Li2HfMoO6 (R3); DFT (PBEsol); cell parameter a: 5.147 Å; lattice constant c: 13.77 Å; density ρ: 6.062 g/cm3; mean NN distance: 1.941 Å
YNbO4 (Cmmm), under an applied pressure of 4.5 GPa; DFT (PBEsol); cell parameter a: 6.841 Å; b-axis lattice constant: 7.008 Å; lattice constant c: 3.199 Å; density ρ: 5.322 g/cm3; mean NN distance: 2.006 Å; minimum distance from O to its nearest neighbors: 1.927 Å; vs measured: YNbO4 (C2/c) at ambient pressure: density = 5.52 g/cm³
TlI-type SnS; rev-vdW-DF2; cell parameter a: 4.086 Å; b-axis lattice constant: 11.51 Å; lattice constant c: 4.100 Å; density ρ: 5.192 g/cm3; mean NN distance: 2.604 Å; vs measured: SnS (herzenbergite, Pnma): density = 5.22 g/cm³
ScInGa2O6 (P-3m1); DFT (PBEsol); cell parameter a: 3.308 Å; lattice constant c: 11.87 Å; density ρ: 5.837 g/cm3; mean NN distance: 1.979 Å